First-principles data

According to r²SCAN+rVV10, CuFeO(OH)$_{2}$F (space group #9) has a total magnetic moment per atom of 0.0 Bohr magnetons per atom.
At the DFT-LDA level, the lanthanum gallium germanide La$_{2}$GaGe$_{2}$ (space group #63) shows a total magnetic moment per atom of 0.0 Bohr magnetons per atom.
According to HSEsol, Ga2SeS2 (space group Cc) has a total magnetic moment per atom of 0.0 Bohr magnetons per atom.
At the DFT (PBE) level, the potassium copper sulfide KCu$_{3}$S$_{2}$ (space group #12) shows a total magnetic moment per atom of 0.0 Bohr magnetons per atom.